Calculated properties

DFT (PBEsol) run on GaPd₂SiSr (P4/nmm), (100) surface plane, 6.4 Å film finished: average DOS within approximately ±0.2 eV of the Fermi level = 0.551 states/eV per atom
TASK run on O₆Sn₂TiZr (I4mm) (remark: doubtful) finished: average electron effective mass = 1.20 m_0
DFT (PBEsol) run on Ta4Ru5Zn (P4/mmm), neutral Zn vacancy, 40-atom cell finished: average DOS within approximately ±0.4 eV of the Fermi level = 0.812 states/eV per atom
DFT (r2SCAN) run on GeMo₅Nb₆ (Immm) finished: average DOS within approximately ±0.4 eV of the Fermi level = 0.587 states/eV per atom
hybrid DFT (HSE06) run on Cd₂Pb₅Se₂Te₅ (Cm), phosphorus on the tellurium site (site 2 of 5), 1 in 15 finished: calculated max. energy gap near E_F = 0.537 eV, calculated E_gap (HOMO-LUMO) = 0.000 eV
DFT (r2SCAN) run on CuIrO₃ (C2/m) finished: a-axis lattice constant = 5.341 angstrom, b lattice parameter = 8.348 angstrom, c lattice constant = 5.674 angstrom, D_calc = 8.901 g/cc, mean NN distance = 1.935 angstrom, cell angle beta (conventional cell) = 116.4 deg
GAM run on Al₄CuTi₅ (P4/mmm) finished: average DOS within approximately ±0.4 eV of the Fermi level = 0.944 states/eV per atom
r2SCAN+D4 run on ordered In₀.₄Al₀.₆P (Cm), cadmium on the aluminum site (site 2 of 3), 1 in 9 finished: calculated max. energy gap near E_F = 1.915 eV, calculated E_gap (HOMO-LUMO) = 0.000 eV
r2SCAN+rVV10 run on BiCaIO₂ (Cmcm) finished: enthalpy of formation = -2.12 eV per atom
DFT (r2SCAN) run on O₃TiTl₂ (Pnma), (100) surface plane, 12.6 Å film finished: mean NN distance = 2.040 angstrom, slab thickness between the outermost nuclei = 11.84 angstrom, closest atom–atom distance = 1.796 angstrom
DFT (r2SCAN) run on Bi₂GaHfTa₂Zr₃ (Amm2) finished: mean interatomic distance between tantalum and its 12 nearest neighbouring atoms = 3.080 angstrom
TASK run on RbKLi2Se2 (P4mm), As substituting for Se (site 2 of 2), 1 in 8 finished: total magnetic moment per cell = 0.996 μB, largest single-site spin moment (m_max) = 0.352 μB
PET-OMat-S (machine-learned potential) run on Au₄Rh (I4/m) finished: volume = 17.1 Å^3/atom
MS-B86bl run on Hf₃S₄Te₂ (P3m1), neutral hafnium vacancy (site 3 of 3), 36-atom cell, from the pure elements (remark: doubtful: it includes the strain energy of another functional's geometry) finished: ΔE_f = 4.20 eV
HISS run on CdK₂O₂ (Pbcn), (010) surface plane, 12.3 Å film finished: calculated energy gap = 2.75 eV
DFT (PBEsol) run on Ca₃Ga₃Ge₂Mn (P6̄2m), (101̄0) surface plane, 18.1 Å film finished: work function = 3.03 eV
DFT (r2SCAN) run on Ni₄P₂Zr (P4₂/mnm) finished: a-axis lattice constant = 6.894 angstrom, c lattice constant = 3.546 angstrom
SOGGA run on Cs3PtO4 (I4/mmm), (100) surface, 10.1 Å film finished: work function = 4.12 eV
DFT (r2SCAN) run on Br₄CsF₂RbV (I4̄m2) finished: volume = 31.6 Å^3/atom
PET-OMAD-S+D3(BJ) (machine-learned potential) run on Ir₂Sb₂TaY (Pmn2₁) finished: G_H = 69.29 GPa, E_Hill = 181.0 GPa, ν (Hill average) = 0.306, longitudinal sound speed in the polycrystalline material = 4.522 km/s, transverse wave speed c_T in a polycrystalline solid = 2.390 km/s, elastic-constant Debye temperature T_D = 290.7 K
HISS run on Cu4MnSe4 (I-42m), neutral Cu interstitial, 36-atom cell finished: total magnetic moment per cell = 13.14 μB, largest single-site spin moment (m_max) = 4.263 μB
DFT (PBEsol) run on H₆RuYb₂ (Fm3̄m) (remark: 4f levels left out) finished: calculated max. energy gap near E_F = 2.399 eV, calculated E_gap (HOMO-LUMO) = 2.399 eV
hybrid DFT (HSE06) run on BaSrNiPtPb6 (Amm2) finished: average DOS within approximately ±0.4 eV of the Fermi level = 0.369 states/eV per atom, mixing energy relative to BaSrPt₂Pb₆ and BaSrNi₂Pb₆ in the Amm2 structure = 0.368 meV/atom
hybrid DFT (HSE06) run on Cd3S2Se (Cc), (010) surface, 7.3 Å film finished: mean NN distance = 2.494 angstrom, slab thickness between the outermost nuclei = 5.640 angstrom, closest atom–atom distance = 2.430 angstrom